DFT results

According to HSE06 on r²SCAN geometries, an O atom (neighbours Ga at 1.87 Å (which has 4 O), In at 2.11 Å (4 O), In at 2.13 Å (5 O); 3.18 Å from the defect) at an O vacancy (charge +1; the missing O was bonded to 3 In and 1 Ga; nearest metals In at 2.0 Å, In at 2.3 Å, In at 2.5 Å, Ga at 2.7 Å and Zn at 3.5 Å) in amorphous InGaZnO4 of low density (4.75 g/cm³) (remark: not checked against measurements; a learned potential made the glass; this form is never the stable one in HSE06) has an isotropic component of the ¹⁷O hyperfine tensor of -39.2 MHz, a smallest-magnitude ¹⁷O A-tensor principal component of -26.2 MHz, a principal ¹⁷O hyperfine coupling constant of intermediate magnitude of -26.5 MHz and a ¹⁷O hyperfine tensor eigenvalue of greatest magnitude of -64.9 MHz.